- Ga3 Ge2 Ru1 Sc3 (P-62m): DFT-r2SCAN C11 179 GPa, C12 54.2 GPa, C13 78.8 GPa, C33 203 GPa, C44 84.3 GPa
- Cs2AgNbO4 (I-4): DFT-r2SCAN heat of formation -2.01 eV per atom
- Br4 O1 Rb1 V1 (C2): r2SCAN+rVV10 heat of formation -1.51 eV per atom
- Pd7Al2Sn (I4/mmm): DFT-r2SCAN C11 202 GPa, C12 130 GPa, C13 122 GPa, C33 211 GPa, C44 43.9 GPa, C66 68.8 GPa